Ti2Te3 in R-3, P substituting for Te, 1 in 18 by DFT-LDA (remark: doubtful: it includes the strain energy of another functional's geometry) → substitution energy 0.0 eV
triclinic InPS2Se2 in P1, gallium substituting for indium (Ga_{In}), 1 in 6 by r2SCAN meta-GGA → lattice constant a 5.786 Å, lattice constant b 5.974 Å, lattice constant c 6.212 Å, mean distance from the doped site to its 4 nearest neighbours 2.377 Å, change in volume per atom -1.247 %
triclinic TiMo6CrN8 in P-1 by DFT (PBEsol) (remark: doubtful: it relaxed to a cell whose proportions differ from the given one's by over 8%) → density of states within about 0.4 eV of the Fermi level 0.420 states/eV per atom
Au3InAl in P21/m by HSE06 hybrid DFT → density of states within about 0.2 eV of the Fermi level 0.228 states/eV per atom
rhombohedral KTlInTiCl6 in R3 by DFT (PBEsol) → density of states within about 0.4 eV of the Fermi level 0.408 states/eV per atom, spin polarisation near the Fermi level 97.39 %, shear modulus (Hill average) 4.08 GPa, Young's modulus (Hill average) 11.31 GPa, highest zone-centre vibration of the computed cell 274.6 cm⁻¹, largest spin moment on one atom 0.827 μB
Ag5Al, film, in (10-10) orientation,, about 9 Å thick ({11-20} on the underlying hexagonal axes), with Au for the outermost Ag by DFT (PBEsol) → density of states within about 0.2 eV of the Fermi level 0.341 states/eV per atom
tetragonal Ba4In2O in I41/amd by SevenNet-0 (machine-learned potential) (remark: doubtful: it relaxed to a cell whose proportions differ from the given one's by over 8%) → bulk modulus 33 GPa
(11-20)-oriented rhombohedral Sc2InS surface in R-3m, 7.1 Å film by HISS → calculated band gap 0.0 eV
rhombohedral ZnS2C2O6F6 in R-3, two-dimensional (2D) nanosheet, 1 layer by HSEsol → ionization potential 9.2 eV
Ca2YAu3 in Cmmm, neutral Au-on-Y antisite, 24-atom cell, from the pure elements by DFT (PBEsol) → formation energy 0.7 eV
orthorhombic SnGe6SeS4Te2 in Imm2 by HSE06 hybrid DFT (remark: doubtful: it includes the strain energy of another functional's geometry) → energy of mixing from SnGe6Se5Te2 and SnGe6S5Te2 in the Imm2 structure 6.964 meV/atom
tetragonal AgAuInBSe4 in I-4 by PBEsol+D3(BJ) → calculated band gap 0.0 eV